Compound  Case  Method  Remark  Result
indium zinc oxide (amorphous, 2 In per 1 Zn)  hydroxyl's H at an O vacancy holding two H (charge +2)  LAK on r2SCAN geometries  such values missed their lab check, which had only other elements; a learned potential made the glass; some sites include a lasting rearrangement of the glass  mean magnitude of the ²H quadrupolar coupling constant C_Q over 8 sites 0.247 MHz; min. absolute ²H QCC (C_Q, 8 sites) 0.135 MHz; largest absolute ²H quadrupole coupling constant C_Q among 8 sites 0.305 MHz; 1σ dispersion in the magnitude of C_Q (e²qQ/h) for ²H over 8 sites 0.056 MHz
gallium zinc oxide (amorphous, 1 Ga per 5 Zn)  H on metal at an O vacancy holding one H (charge +1)  LAK on r2SCAN geometries  such values missed their lab check, which had only other elements; a learned potential made the glass; some sites include a lasting rearrangement of the glass  average of abs(C_Q) for hydrogen-2 over the 4 sites where it is bound to 3 Zn 0.045 MHz
amorphous In-Ga-Zn oxide (In:Ga:Zn = 1:1:2)  H on metal at an O vacancy holding two H (charge 0)  LAK on r2SCAN geometries  such values missed their lab check, which had only other elements; a learned potential made the glass; some sites include a lasting rearrangement of the glass  mean magnitude of the ²H quadrupolar coupling constant C_Q over 16 sites 0.067 MHz; min. absolute ²H QCC (C_Q, 16 sites) 0.053 MHz; largest absolute ²H quadrupole coupling constant C_Q among 16 sites 0.090 MHz; 1σ dispersion in the magnitude of C_Q (e²qQ/h) for ²H over 16 sites 0.011 MHz
amorphous phase of In-Ga-Zn-O with 1:3:2 cation stoichiometry  H on metal at an O vacancy holding two H (charge 0)  LAK on r2SCAN geometries  such values missed their lab check, which had only other elements; a learned potential made the glass; some sites aren't minima in HSE06; some sites include a lasting rearrangement of the glass  mean magnitude of the ²H quadrupolar coupling constant C_Q over 16 sites 0.074 MHz; min. absolute ²H QCC (C_Q, 16 sites) 0.040 MHz; largest absolute ²H quadrupole coupling constant C_Q among 16 sites 0.101 MHz; 1σ dispersion in the magnitude of C_Q (e²qQ/h) for ²H over 16 sites 0.018 MHz
gallium zinc oxide (amorphous, 5 Ga per 1 Zn)  H on metal at an O vacancy holding two H (charge 0)  LAK on r2SCAN geometries  such values missed their lab check, which had only other elements; a learned potential made the glass; some sites include a lasting rearrangement of the glass  mean magnitude of the nuclear quadrupole coupling constant C_Q of ²H over the 4 sites bonded to 1 Ga and 1 Zn 0.079 MHz
non-crystalline InGaZnO4 formed by cooling at 270 kelvin per picosecond  hydroxyl's H at interstitial H (charge +1)  r²SCAN  such values missed their lab check, which had only other elements; a learned potential made the glass; some sites include a lasting rearrangement of the glass  mean magnitude of the ²H quadrupolar coupling constant C_Q over 36 sites 0.248 MHz; min. absolute ²H QCC (C_Q, 36 sites) 0.130 MHz; largest absolute ²H quadrupole coupling constant C_Q among 36 sites 0.306 MHz; 1σ dispersion in the magnitude of C_Q (e²qQ/h) for ²H over 36 sites 0.047 MHz; mean magnitude of the ²H quadrupolar coupling constant C_Q over the 7 sites whose O is bonded to 2 In and 1 Zn 0.256 MHz
indium zinc oxide (amorphous, 1 In per 5 Zn)  H on metal at an O vacancy holding one H (charge -1; with two electrons trapped on metals)  r²SCAN  such values missed their lab check, which had only other elements; a learned potential made the glass; most sites may ionize in a larger cell; some sites include a lasting rearrangement of the glass; most sites are probably less stable than at charge +1  mean magnitude of the ²H quadrupolar coupling constant C_Q over 19 sites 0.055 MHz; min. absolute ²H QCC (C_Q, 19 sites) 0.031 MHz; largest absolute ²H quadrupole coupling constant C_Q among 19 sites 0.088 MHz; 1σ dispersion in the magnitude of C_Q (e²qQ/h) for ²H over 19 sites 0.017 MHz; average of abs(C_Q) for hydrogen-2 over the 7 sites where it is bound to 2 Zn 0.067 MHz; average of abs(C_Q) for hydrogen-2 over the 7 sites where it is bound to 3 Zn 0.050 MHz
amorphous phase of In-Ga-Zn-O with 3:1:1 cation stoichiometry  H on metal at interstitial H (charge -1)  LAK on r2SCAN geometries  such values missed their lab check, which had only other elements; a learned potential made the glass; some sites aren't minima in HSE06; some sites include a lasting rearrangement of the glass; most sites probably have a lower form  mean magnitude of the nuclear quadrupole coupling constant C_Q of ²H over the 8 sites bonded to 1 In and 1 Zn 0.060 MHz
indium gallium oxide (amorphous, 2 In per 1 Ga)  H on metal at interstitial H (charge -1)  HSE06 on r2SCAN geometries  such values missed their lab check, which had only other elements; a learned potential made the glass; some sites aren't minima in HSE06; some sites include a lasting rearrangement of the glass; most sites probably have a lower form  average of abs(C_Q) for hydrogen-2 over the 14 sites where it is bound to 2 In 0.056 MHz; average of abs(C_Q) for hydrogen-2 over the 3 sites where it is bound to 3 In 0.044 MHz; mean magnitude of the nuclear quadrupole coupling constant C_Q of ²H over the 8 sites bonded to 1 In and 1 Ga 0.068 MHz
amorphous phase of In-Ga-Zn-O with 3:2:1 cation stoichiometry  hydroxyl's H at an O vacancy holding two H (charge +2)  LAK on r2SCAN geometries  such values missed their lab check, which had only other elements; a learned potential made the glass  mean magnitude of the ²H quadrupolar coupling constant C_Q over 8 sites 0.223 MHz; min. absolute ²H QCC (C_Q, 8 sites) 0.092 MHz; largest absolute ²H quadrupole coupling constant C_Q among 8 sites 0.301 MHz; 1σ dispersion in the magnitude of C_Q (e²qQ/h) for ²H over 8 sites 0.071 MHz; mean magnitude of the ²H quadrupolar coupling constant C_Q over the 3 sites whose O is bonded to 2 In and 1 Ga 0.220 MHz; mean magnitude of the ²H quadrupolar coupling constant C_Q over the 4 sites whose O is bonded to 1 In and 1 Ga 0.259 MHz
indium gallium oxide (amorphous, 3 In per 1 Ga)  H on metal at an O vacancy holding two H (charge +2)  HSE06 on r2SCAN geometries  such values missed their lab check, which had only other elements; a learned potential made the glass; some sites include a lasting rearrangement of the glass  mean magnitude of the ²H quadrupolar coupling constant C_Q over 8 sites 0.057 MHz; min. absolute ²H QCC (C_Q, 8 sites) 0.022 MHz; largest absolute ²H quadrupole coupling constant C_Q among 8 sites 0.101 MHz; 1σ dispersion in the magnitude of C_Q (e²qQ/h) for ²H over 8 sites 0.030 MHz
indium zinc oxide (amorphous, 1 In per 1 Zn)  H on metal at an O vacancy holding one H (charge +1)  r²SCAN  such values missed their lab check, which had only other elements; a learned potential made the glass; some sites aren't minima in HSE06; some sites include a lasting rearrangement of the glass  mean magnitude of the ²H quadrupolar coupling constant C_Q over 21 sites 0.047 MHz; min. absolute ²H QCC (C_Q, 21 sites) 0.025 MHz; largest absolute ²H quadrupole coupling constant C_Q among 21 sites 0.071 MHz; 1σ dispersion in the magnitude of C_Q (e²qQ/h) for ²H over 21 sites 0.012 MHz; average of abs(C_Q) for hydrogen-2 over the 5 sites where it is bound to 2 In 0.051 MHz; mean magnitude of the nuclear quadrupole coupling constant C_Q of ²H over the 3 sites bonded to 2 In and 1 Zn 0.040 MHz
gallium zinc oxide (amorphous, 2 Ga per 1 Zn)  H on metal at an O vacancy holding one H (charge +1)  HSE06 on r2SCAN geometries  such values missed their lab check, which had only other elements; a learned potential made the glass; some sites include a lasting rearrangement of the glass  mean magnitude of the nuclear quadrupole coupling constant C_Q of ²H over the 11 sites bonded to 1 Ga and 1 Zn 0.075 MHz
indium gallium oxide (amorphous, 1 In per 1 Ga)  hydroxyl's H at interstitial H (charge -1; with two electrons trapped on metals)  HSE06 on r2SCAN geometries  such values missed their lab check, which had only other elements; a learned potential made the glass; some sites may ionize in a larger cell; some sites aren't minima in HSE06; most sites include a lasting rearrangement of the glass; most sites are probably less stable than at charge +1  mean magnitude of the nuclear quadrupole coupling constant C_Q of ²H over the 7 sites whose O is bonded to 3 In 0.239 MHz; mean magnitude of the ²H quadrupolar coupling constant C_Q over the 7 sites whose O is bonded to 1 In and 1 Ga 0.236 MHz